Calculated properties

- normal C-C bond near the interface between SiO₂ and the polar faces of 4H-SiC (model 4), 1.1 Å into the 4H-SiC from interface 1, the Si face, (0001), of 4H-SiC against SiO2, total charge +1, reaction: among the atoms of C-H-C, a step that breaks C-H and forms C-C and O-H: r2SCAN + harmonic transition-state theory (remark: one path at one site in one model; a more direct path may be much lower; the products have a lower arrangement; only H's modes are counted; no tunnelling; not checked against measurements) H/D KIE for the reverse step at 125 °C 3.6
- GaInZnO₄ (R3m), Mn substitutional on Zn (Mn_Zn), ordered model, charge +3, 2 unpaired electrons, no free-carrier scattering, 1e20 defects/cm³: PBEsol (partly with r2SCAN force constants) + T-matrix and Boltzmann transport (remark: the same calculation in r2SCAN missed its lab check on dopants that give free carriers; leaves out scattering by the defect's spin or reorientation; the real, disordered material conducts heat much less well) mean phonon-defect scattering rate at 0.5 THz (mass perturbation only) 0.00015 ns⁻¹, mean phonon-defect scattering rate at 1 THz (mass perturbation only) 0.0026 ns⁻¹, mean phonon-defect scattering rate at 1.5 THz (mass perturbation only) 0.016 ns⁻¹, mean phonon-defect scattering rate at 2 THz (mass perturbation only) 0.066 ns⁻¹, mean phonon-defect scattering rate at 3 THz (mass perturbation only) 0.96 ns⁻¹, mean phonon-defect scattering rate at 4 THz (mass perturbation only) 3.5 ns⁻¹
- amorphous SiO₂ with 4.1 OH/nm², band of the Si-O stretch of OH bonded to Si (mixed with the motion of the slab's own bonds; one mode per cell) at the reacting site after the step O-H* + O-Hf(NEtMe)3* → (O)2Hf(NEtMe)2* + HNEtMe (earlier: Hf(NEtMe)4 binds at O-H and loses NEtMe as HNEtMe), 1.5 nm² cell: DFT-PBEsol (remark: one small patch, and a learned potential made the glass; the product may have lower forms) d_avg of the bonds involved in the stretching mode 1.641 Å
- outward N transport at the C49-TiSi₂(021) surface terminated by Si, axes a < c < b, the most weakly bound atom of an adsorbed layer of 4.9 N atoms/nm² (4 per cell), with the others left on the surface, from its most stable site up to 2.37 Å deep to that on the surface: RPBE + harmonic transition-state theory on rescaled rev-vdW-DF2 geometries and vibrations (remark: not checked against measurements; the real surface would probably be partly covered by its own adatoms) log10 k (k in s⁻¹) at 200 °C 6.2, log10 k (k in s⁻¹) at 300 °C 7.4, log10 k (k in s⁻¹) at 400 °C 8.2
- 4H-SiC (P6₃mc), pair made of an Al substitutional on Si and F at an interstitial site (Al_Si–Fᵢ), on the hexagonal site of Si, net spin 0 μB at charge 0 and 1 μB at charge -1, in a metastable form at charge 0: DFT-HSE06 (remark: one charge is never the lowest (negative U); one vibration describes it poorly; such values missed their lab check) Huang–Rhys factor on the q = 0 potential energy surface, starting from the q = -1 structure 55, effective phonon energy ħΩ in charge state 0, along the 0/-1 configuration coordinate 34 meV, effective phonon energy ħΩ in charge state -1, along the 0/-1 configuration coordinate 42 meV
- AlN(0001), with three F for every four top Al atoms, surface F atom (bonded to Al; accepting an H bond from N; 0.1 Å below the adsorbate-free surface's top heavy atom; F-Al 1.67 Å; one of 3 alike) beside intact adsorbed NH3, coverage 1.00 per nm²: PBEsol ΔSCF on r2SCAN+rVV10 geometries (remark: its lab check passed, but had no case like this; the slab has an unscreened polarization field; the slab's own field lowers the top's lines by roughly 0.55 eV against the substrate's; a bond of the surface opens) binding energy E_b of the fluorine 1s level with respect to the vacuum level of the surface without adsorbates (calibrated to one measured line) 690.61 eV
- an extra Ni atom in amorphous WO3, charge +3, Fermi level at mid-gap, mean over cells' lowest sites: PBEsol on r2SCAN geometries (remark: not checked against measurements; a learned potential made the glass; charge or spin leaves the guest in some cells; the glass settled further in some cells; this method may prefer other sites) insertion energy relative to bulk Ni -0.48 eV, solution energy relative to an isolated Ni atom -5.94 eV
- reaction Cu(P(CH3)3)(Cp)* → Cu(cyclo[CCHCHCHCH])(P(CH3)3)* + H* on Al-terminated θ-CuAl2(001) precovered with 16.4 H per nm², 1.83 nm² cell: optB88-vdW//rev-vdW-DF2 (remark: the same calculation in rev-vdW-DF2 missed its lab check on clean surfaces' barriers; the surface itself rearranges; the layer rearranges into a higher form than its reference, and a lower one may exist; may include a further rebuilding of the surface) E_a from the adsorbed reactant 1.65 eV, transition-state energy relative to the gas-phase reactant 0.69 eV, transition-state energy relative to that on the clean surface, both referenced to the gas phase 1.53 eV